Computed values

compound	space group	case	theory	remark	result
uncovered (110) face of molybdenum	-	Hf atom (bonded to 4 Cl, and to 4 Mo of the surface) of intact adsorbed HfCl4, surface coverage 0.89 nm⁻²	RPBE ΔSCF on r2SCAN+rVV10 geometries	its lab check passed, but had no case like this; its calibration, in a metal, may not carry over; less sure for a transition metal in a compound	core-level Hf 4f7/2 binding energy (from the Fermi level, calibrated to one measured line) 15.13 eV
splitting of Si(OH)3–CH3 (a cluster mimicking low-k organosilica) at the Si–C bond by H3PO4 under aqueous conditions	-	3 more waters included explicitly, 1 mol dm⁻³ etchant, proceeds dissociatively	LC-ωPBE-D3(BJ)/SMD//B3LYP-D4	this method missed its lab check	Gibbs energy barrier at 25 °C (largest rise from the reactants or any minimum reached first) 171.1 kJ/mol; log10 of the Eyring rate per bond in s⁻¹ (25 °C, 1 mol/L of etchant) -17.2
free-standing monolayer 1T-PtSe2 with one Pt vacancy and one adsorbed Ru atom	-	-	r2SCAN+rVV10	this method missed its lab check	energy relative to the free atom (at the transition state for passing through) -2.65 eV; energy relative to bulk Ru (at the transition state for passing through) 4.02 eV; energy relative to an adatom on the pristine sheet (at the transition state for passing through) 0.37 eV
OH-terminated amorphous InGaZnO4 (6.9 OH nm⁻²)	-	Al atom (in CH3Al; bonded to C, and to 3 O of the surface) of the adsorbed product of the step O-H* + O-AlMe2* → (O)2AlMe* + CH4 (earlier: AlMe3 monomer binds at O-H and loses Me as CH4), surface coverage 0.86 nm⁻²	HSE06 ΔSCF on r2SCAN+rVV10 geometries	its lab check passed, but had no case like this; one small patch, and a learned potential made the glass; the surface is metastable, as it has a lower form; its calibration, in a metal, may not carry over; the product may have lower forms	core-level Al 2p3/2 binding energy (from the vacuum level of the adsorbate-free surface, calibrated to one measured line) 78.15 eV
F atom transfer from adsorbed SiHF3 to the Si-terminated (112) surface of tetragonal WSi2, leaving SiHF2*	-	-	harmonic transition-state theory on rev-vdW-DF2	this method missed its lab check on barriers	log10 of the forward rate constant in s⁻¹ (200 °C) 3.5; log10 of the forward rate constant in s⁻¹ (300 °C) 4.9; log10 of the forward rate constant in s⁻¹ (400 °C) 5.9; log10 of the backward rate constant in s⁻¹ (300 °C, per site at unit coverages) -2.3; log10 of the reaction probability per collision from the gas (300 °C) -8.5
subsurface O interstitial in IrAl(110) (Al/Ir termination)	-	2.0 O/nm², most stable site at depth ≤ 2.15 Å	rev-vdW-DF2	-	largest displacement of a host atom 0.32 Å; strain energy of the host lattice 1.57 eV
hydroxylated monoclinic ZrO2(-111) surface (4.5 bridging OH/nm²)	-	O atom (in CH3O3S; bonded to S, and to Zr of the surface; one of 3 alike) of the adsorbed product of the step OH* + MeSO3H → O3SMe* + H2O, surface coverage 0.75 nm⁻²	r2SCAN+rVV10	the product may have lower forms	bond length O-S 1.47 Å; bond length O-Zr (to the surface) 2.35 Å; height above the adsorbate-free surface's top heavy atom 0.6 Å
the gas-phase dissociation CFCl2Br → CFClBr + Cl	-	-	r2SCAN-D4//ωB97X-D3(BJ)	not checked against measurements	bond dissociation energy at 0 K 3.03 eV
freestanding (0001)-oriented film of wurtzite AlN (P63mc, 4 cation layers thick)	-	2×2 periodicity, ion pairs adsorbed at 3 per 33 Å², OH⁻ on the positive side and H⁺ on the negative side	r2SCAN+rVV10	not checked against measurements	change from the bulk in the spacing between cation layers 1 and 2 (counted from the polarization's positive face) 11.9 %; change from the bulk in the spacing between cation layers 2 and 3 (counted from the polarization's positive face) 0.1 %; change from the bulk in the spacing between cation layers 3 and 4 (counted from the polarization's positive face) 0.5 %
Au adatom on a freestanding 2H-MoSe2 monolayer	-	-	r2SCAN+rVV10	such values missed their lab check	transition level above valence band (+1/0) 0.16 eV; transition level below conduction band (+1/0) 1.41 eV; transition level relative to the vacuum level (+1/0) -5.42 eV; transition level above valence band (0/-1) 1.38 eV; transition level below conduction band (0/-1) 0.19 eV; transition level relative to the vacuum level (0/-1) -4.20 eV
HfO2	-	recoiling O atom, monoclinic baddeleyite structure, axes a < b < c, β = 99°, bonded to 4 Hf, 192-atom cell at 0 K, kicked about 3° off the line of one of its bonds, towards that neighbour, 3° from pointing at a bonded neighbour, 53° from the c axis, on a line that passes 0.1 Å from the Hf atom 2.1 Å ahead, one trajectory after a recoil of 35.7 eV	r2SCAN molecular dynamics	-	number of vacant Hf sites left 0.00; number of vacant O sites left 1; number of atoms left out of place (interstitial, shifted or on another element's site) 2; number of atoms that took a like atom's site 1; final distance of the struck atom from its site 4.4 Å
antipolar Pbca phase of HfO2 with 12.5% of the cations replaced by Al, another 6.25% by Ce and 3.12% of the O atoms removed for charge compensation	-	fully relaxed, single Hf26Al4Ce2O62 SQS	HSE06 on r2SCAN+rVV10 geometries	not checked against measurements	theoretical band gap (counting any defect levels) 3.39 eV
HCl on pristine rutile-type TiO2(110)	-	coverage 0.87 per nm², reacted: split into Cl (on Ti) and H (on O), 1 Cl-H bond opened	r2SCAN+rVV10	-	shortest bond from adsorbate Cl to surface Ti 2.27 Å; shortest bond from adsorbate H to surface O 0.97 Å; shortest hydrogen bond (O-H···Cl, from the surface's H to the acceptor) 2.43 Å
hexagonal Ag1 Ge1 Sc1	P-62m, no. 189	r2SCAN-optimized geometry	PBEsol + Boltzmann transport with a constant mean free path	the same calculation in r2SCAN missed its lab check; the mean Hall coefficient's sign depends on the scattering that is assumed; so anisotropic that a polycrystal's value can lie far from the mean	ordinary weak-field Hall coefficient at 295 K (negative if electron-like) (field along a) -26.2 ×10⁻¹⁰ m³/C; ordinary weak-field Hall coefficient at 295 K (negative if electron-like) (field along c) 60.1 ×10⁻¹⁰ m³/C; ordinary weak-field Hall coefficient at 295 K (negative if electron-like) (averaged over directions) 2.55 ×10⁻¹⁰ m³/C
an O vacancy with 2 N in place of 2 O beside it near the interface of amorphous Al2O3 on amorphous InGaZnO4	-	0.6 Å into the amorphous Al2O3 from interface 1	HSE	one site in one model	net spin moment (charge state 0) 0.00 μB
V_O–H complex near the a-HfO2/a-In2O3 interface	-	0.6 Å into the a-In2O3 from interface 1	r²SCAN	one site in one model; a lower structure may be missing; the passivant doesn't stay bonded at the defect; includes a wider rearrangement of the stack; not checked against measurements	binding energy (positive if bound) relative to interstitial H 4.9 Å into the amorphous In2O3 (Fermi level at the VBM of amorphous In2O3) -0.48 eV; binding energy (positive if bound) relative to interstitial H 4.9 Å into the amorphous In2O3 (Fermi level at the CBM of amorphous In2O3) -0.48 eV